When an In atom (neighbours O at 2.02, 2.10, 2.12, 2.14 and 2.43 Å; nearest metal Zn at 2.89 Å; 2.45 Å from the defect) at an O vacancy (charge +2; the missing O was bonded to 2 In and 1 Zn; nearest metals Zn at 2.0 Å, In at 2.5 Å, In at 2.6 Å, Zn at 2.8 Å and Zn at 3.0 Å) in amorphous phase of InGaZnO4 (270 K/ps quench) is calculated with HSE06 ΔSCF on r2SCAN geometries (remark: not checked against measurements; a learned potential made the glass; includes a lasting rearrangement of the glass; without the cell's charged background, about 0.2 eV higher per unit of positive charge), the XPS chemical shift ΔEb of the In 3d level relative to its mean in the defect-free film is 0.21 eV.